crystal, symmetry, system, method, remark, result
indium nitride(11-20), -, 5.4 Å film, PET-OMAD-S+D3(BJ) (machine-learned potential), -, surface energy γ 1.81 J/m²
ordered PdSi0.25Ge0.75, R3, -, revPBE, doubtful: it includes the strain energy of another functional's geometry, ΔE_mix vs. P213 PdSi and P213 PdGe 5.025 meV atom⁻¹
Zn4SiGe3N8, P1, -, r²SCAN, -, V/N 11.7 Å³/atom
ordered Hf0.6Zr0.4S2, C2/m, "two-dimensional structure, 1 layer", rev-vdW-DF2, -, ionization potential (IP) 6.57 eV
ordered Hf0.5Zr0.5C, R-3m, under +1% of biaxial strain in the (0001) plane ({111} on the underlying cubic axes), r²SCAN, -, D(E) averaged from about 0.4 eV below to about 0.4 eV above EF 0.134 states/eV per atom
rutile VO2, P42/mnm, "(001) surface, 5.6 Å film", GGA-PBEsol, -, avg. NN distance rNN 1.776 Å; z_max − z_min of the slab's atomic positions 4.423 Å; shortest interatomic contact 1.740 Å
ordered Cd0.5Zn0.5S0.5Se0.5, R3m, "I-on-Se substitution, 1 in 7", r²SCAN, doubtful: it includes the strain energy of another functional's geometry, ΔE_sub 1.76 eV
Mg2Cd2ZnHgTe6, C2, -, LDA, -, average electron effective mass 0.08 m0